## wurtzite AlN [P63mc], interstitial N next to interstitial N, charge -1, spin 1/2, about C1 symmetry, nucleus: Al with 4 N at 1.80 to 1.86 Å, 2.58 Å from the atom with the most spin
r2SCAN on HSE06 geometries results
remark: the isotropic part lacks core polarization
²⁷Al Fermi contact coupling A_iso: 29.0 MHz
b(²⁷Al) = (A∥ − A_iso)/2: 2.84 MHz

## α-Al2O3 [R-3c, no. 167], complex formed by a N-on-O substitution and a Ge-on-Al substitution, charge -1, spin 1/2, about C1 symmetry, nucleus: Al with 6 O at 1.84 to 2.00 Å, 3.42 Å from the atom with the most spin
DD-PBE0 on HSE06 geometries results
remark: this charge is never the stable one; the isotropic part lacks core polarization
²⁷Al Fermi contact coupling A_iso: 12.4 MHz
b(²⁷Al) = (A∥ − A_iso)/2: 1.21 MHz